Formula, Symmetry, System, Functional, Remark, Calculated width of the largest electronic gap close to EF [eV], Calculated energy of the lowest unoccupied state relative to the highest occupied state [eV]
ordered Sn0.5Si0.5O2, Cmmm, "point defect Ga_Sn, 1 in every 4 substituted", DFT (PBEsol), -, 2.480, 0.000
GeSn3O8, P2/m, "neutral Sn vacancy (site 1 of 2), 48-atom cell", DFT (PBE), "doubtful: the moment doesn't fit the electron count, so bands are partly filled on this k-mesh", 1.040, 0.000